Simulation summary

## tetragonal HgO
r2SCAN results
electrons per atom (filled shells, Hg 5d): 9.9
band centre from the Fermi level (filled shells, Hg 5d): -5.64 eV
electrons per atom (filled shells, O 2p): 5.1
band centre from the Fermi level (filled shells, O 2p): -2.84 eV